r2SCAN meta-GGA gives IrNi3Y4 in No. 25 an interband ε2 (3 eV) of 11 and an interband ε2 (5 eV) of 5.7.
r2SCAN meta-GGA gives Zn4SrSi3 in No. 123 an interband ε2 (0.5 eV) of 54, an interband ε2 (0.75 eV) of 20, an interband ε2 (1 eV) of 11, an interband ε2 (1.25 eV) of 10, an interband ε2 (1.5 eV) of 16 and an interband ε2 (2 eV) of 26.